Q: What does mBEEF give for cubic LiTiIrSn [#216]?
A: The volume is 15.1 Å^3/atom.